Simulation summary

Within optB88-vdW, the (010) surface plane of Ru6ZrHf5 (space group Cmmm, no. 65) (20.5 Å film) is found to have a vacuum work function of 4.7 eV.

Within DFT-HSE06, the (001) surface plane of AlLa3Mg (space group Cmcm, no. 63) (8.2 Å film) is found to have a vacuum work function of 3.0 eV.

A neutral Zn-on-Cu antisite in Zn2Cu2Ca3Sb4 (space group P-3m1, no. 164) (44-atom cell, from the pure elements) was studied in DFT-PBEsol, where its defect formation enthalpy ΔHf equals 0.5 eV.

A Ge substitutional on P (site 2 of 3) in Al6AsP5 (space group Cm, no. 8) (1 in 15) was studied in PBEsol+SOC, where its computed largest Eg near the Fermi energy equals 1.010 eV and its computed highest occupied to lowest unoccupied eigenvalue gap equals 0.000 eV.

A neutral vacancy on the Ag sublattice (site 1 of 3) in Ag5Pd6Mg (space group C2/m, no. 12) (36-atom cell) was studied in DFT-r2SCAN, where its mean outward displacement of first-shell atoms from the defect site equals -0.037 Å and its max. displacement of host atoms equals 0.057 Å.

Within DFT-r2SCAN, a neutral vacancy on the Cd sublattice in sodalite-type Al6Cd4O12Te (46-atom cell, from the pure elements) is found to have a defect formation enthalpy ΔHf of 6.0 eV.

The (100) surface plane of Ga4InAs2Sb3 (space group I-4m2, no. 119) (8.5 Å film) was studied in DFT-HSE06, where its computed direct band gap equals 0.924 eV.

Within DFT-HSE06, Ga7P2As3Sb2 (space group P1, no. 1) is found to have a computed largest Eg near the Fermi energy of 0.950 eV and a computed highest occupied to lowest unoccupied eigenvalue gap of 0.950 eV.

Cd2Si2As3P (space group C2, no. 5) was studied in HISS, where its direction-averaged hole mass mh (harmonic mean) equals 0.227 m0.

A neutral O interstitial defect in Hf2Se3Te (space group C2/m, no. 12) (24-atom cell) was studied in DFT (LDA), where its electronic DOS in a window of about ±0.4 eV centered on the Fermi energy equals 0.131 states/eV per atom.

A P substitutional on O (next to 2 Pb) in potassium plumbate (K2PbO3) (space group Cmc21, no. 36) (1 in 18) was studied in DFT (LDA) (remark: doubtful), where its computed largest Eg near the Fermi energy equals 0.901 eV.

Bi2CsF7 (space group Cmmm, no. 65) was studied in DFT-r2SCAN, where its volume equals 20 Å³/atom.

CuScBaSe3 (space group Cmcm, no. 63) was studied in MACE-MPA-0 (machine-learned potential), where its formation energy per atom equals -1.5 eV atom⁻¹.

A La substitutional on Sr in AgAuMgSr (space group R3m, no. 160) (1 in 13) was studied in DFT-r2SCAN, where its lattice constant a equals 4.707 Å, its lattice parameter c equals 15.79 Å, its doped-site bond distance d_avg, averaged over the 14 nearest neighbours equals 3.497 Å and its change in average atomic volume equals -0.649 %.

A neutral H interstitial defect in AlNiTi2 (space group P4/mmm, no. 123) (32-atom cell, from the pure elements) was studied in BLYP (remark: doubtful: it includes the strain energy of another functional's geometry), where its defect formation enthalpy ΔHf equals 0.0 eV.

Within AM05+U, a neutral Mn interstitial in Ba2PoMnO6 (space group Fm-3m) (40-atom cell) (remark: not the ground state) is found to have a net spin magnetisation per cell of 19 μB and a maximum local spin moment of 4.008 μB.